Formula & Space group & System & Functional & Remark & Result \\
\hline
Fe$_4$AlSi$_3$ & R3, #146 & (11$\bar{2}$3) face & r2SCAN & on the Fe2AlSi side of (11−23), next to Fe & r2SCAN E$_{act}$ for NH$_3$_ads dissociation 1.01 eV; r2SCAN saddle-point energy for NH$_3$ dissociation -0.07 eV; r2SCAN final-state (FS) energy of NH$_3$ split into neighbouring adsorbates -1.03 eV \\
Y15Ga3TeS11 & P1 & (-231) surface & r2SCAN & on the first side of (−231), N next to Y, H to Ga and Y & r2SCAN E$_{act}$ for NH$_3$_ads dissociation 0.87 eV; r2SCAN final-state (FS) energy of NH$_3$ split into neighbouring adsorbates -1.17 eV; r2SCAN saddle-point energy for NH$_3$ dissociation -0.17 eV \\
Al$_2$BiSb & R3m, #160 & (11$\bar{2}$0) face & r2SCAN & on (11−20), N next to Al, H to Sb & r2SCAN E$_{act}$ for NH$_3$_ads dissociation 1.33 eV; r2SCAN saddle-point energy for NH$_3$ dissociation -0.04 eV; r2SCAN final-state (FS) energy of NH$_3$ split into neighbouring adsorbates -0.56 eV \\
Sr$_3$Cu$_2$In$_3$ & C2/m, #12 & (100) face & r2SCAN & on the first side of (100), N next to Sr, H to In and Sr & r2SCAN E$_{act}$ for NH$_3$_ads dissociation 1.11 eV; kinetic barrier to dissociative adsorption of NH$_3$ gas with the r2SCAN meta-GGA 0.36 eV; r2SCAN final-state (FS) energy of NH$_3$ split into neighbouring adsorbates -0.78 eV; r2SCAN saddle-point energy for NH$_3$ dissociation 0.36 eV \\
UZr$_3$C$_4$ & I4/mmm, #139 & (100) face & r2SCAN & on (100), N next to Zr, H to C and Zr & r2SCAN E$_{act}$ for NH$_3$_ads dissociation 0.77 eV; r2SCAN saddle-point energy for NH$_3$ dissociation -0.1 eV \\
Nd$_3$TaN$_4$ & C2/c, #15 & (20$\bar{1}$) face & r2SCAN & on (20−1), N next to Nd, H to N and Nd & r2SCAN E$_{act}$ for NH$_3$_ads dissociation 0.34 eV; r2SCAN saddle-point energy for NH$_3$ dissociation -0.35 eV \\
Nd$_5$CSe$_4$ & C2/m, #12 & (10$\bar{1}$) face & r2SCAN & on (10−1), N next to Nd, H to C and Nd & r2SCAN E$_{act}$ for NH$_3$_ads dissociation 0.58 eV; r2SCAN saddle-point energy for NH$_3$ dissociation -0.29 eV \\
CaAgP & P6$_3$/mmc, #194 & (10$\bar{1}$1) face & r2SCAN & on (10−11), N next to Ca, H to Ca and P & r2SCAN E$_{act}$ for NH$_3$_ads dissociation 0.85 eV; r2SCAN saddle-point energy for NH$_3$ dissociation -0.06 eV \\